When SrCaMnO4 (I4mm) is calculated with r²SCAN+U, the ratio of bulk modulus to shear modulus is 1.63, the longitudinal speed of sound is 7.44 km s⁻¹, the shear sound velocity is 4.32 km s⁻¹, the average sound velocity is 4.80 km s⁻¹, the θ_Debye is 621 K and the minimal lattice thermal conductivity (k_min) is 1.7 W/(m·K).
When Ca2Pd5Au4 (Fmmm) is calculated with r²SCAN, the reflectivity for light of wavelength 450 nm is 52 %, the reflectivity for light of wavelength 550 nm is 55 %, the reflectivity for light of wavelength 633 nm is 55 % and the reflectivity for light of wavelength 650 nm is 56 %.
When C16H23N3O5 (P1) is calculated with HSE06, the calculated minimum direct band gap is 3.84 eV and the calculated Eg^SOC is 3.65 eV.
We ran r²SCAN on BiP2O7 (P21) and found that its mean Bi Bader volume is 15.6 Å³, its mean P Bader volume is 2.9 Å³ and its mean O Bader volume is 17.1 Å³.
We ran r²SCAN on Zr6Pb2O (P4/mnc) and found that its main component Vzz of the EFG tensor at Pb is -16.3 ×10²¹ V/m², its quadrupole asymmetry parameter for lead is 0.53, its main component Vzz of the EFG tensor at O is 2.10 ×10²¹ V/m², its quadrupole asymmetry parameter for oxygen is 0.00, its O quadrupolar coupling constant CQ (absolute value) is 1.30 MHz and its frequency of the uppermost O NQR line is 0.390 MHz.
We ran r²SCAN on La3IrAu2 (C2/m) and found that its imaginary part of the dielectric constant due to interband transitions at 0.5 eV is 42, its imaginary part of the dielectric constant due to interband transitions at 0.75 eV is 33, its imaginary part of the dielectric constant due to interband transitions at 1 eV is 33, its imaginary part of the dielectric constant due to interband transitions at 1.25 eV is 35, its imaginary part of the dielectric constant due to interband transitions at 1.5 eV is 36 and its imaginary part of the dielectric constant due to interband transitions at 2 eV is 11.
We ran r²SCAN on Ca2CuZn6 (P-3m1) and found that its C11 is 92.3 GPa, its C12 is 38.3 GPa, its C13 is 55.0 GPa, its C33 is 89.2 GPa, its C44 is 29.2 GPa and its C14 is 24.2 GPa.
We ran r²SCAN on Y4IrPd3 (P4/mmm) and found that its nearest-neighbour bond length d(Y–Ir) is 2.96 Å and its nearest-neighbour bond length d(Y–Pd) is 3.01 Å.
We ran r²SCAN on Cr2Rh9Ir (P4/mmm) and found that its C11 is 413 GPa, its C12 is 177 GPa, its C13 is 174 GPa, its C33 is 405 GPa, its C44 is 195 GPa and its C66 is 195 GPa.
When Cs3Rh2O4 (Cmcm) is calculated with HSE06, the calculated band gap is 1.36 eV.
When RbMnCrSe3 (P21/m) is calculated with r²SCAN+rVV10, the nearest-neighbour bond length d(Mn–Se) is 2.42 Å, the nearest-neighbour bond length d(Cr–Se) is 2.49 Å and the nearest-neighbour bond length d(Rb–Se) is 3.37 Å.
We ran r²SCAN on K5AuF8 (I-4) and found that its nearest-neighbour bond length d(Au–F) is 1.94 Å and its nearest-neighbour bond length d(K–F) is 2.56 Å.
We ran r²SCAN on SrSn (Pnma) and found that its ρ × λ (worst axis) is 84.6 ×10⁻¹⁶ Ω m².
When Zr3Au2Zn7 (R-3m) is calculated with r²SCAN, the density of states at the Fermi level is 0.52 per eV per atom.
When Y2S3 (C2/m) is calculated with r²SCAN+rVV10, the nearest-neighbour bond length d(Y–S) is 2.71 Å.
When Ti3Te2Se2 (C2/m) is calculated with r²SCAN, the occupation n_3d per Ti atom is 2.9, the centroid of the occupied Ti 3d PDOS (EF = 0) is -2.30 eV, the occupation n_5s per Te atom is 1.8, the centroid of the occupied Te 5s PDOS (EF = 0) is -11.97 eV, the occupation n_5p per Te atom is 4.5 and the centroid of the occupied Te 5p PDOS (EF = 0) is -3.59 eV.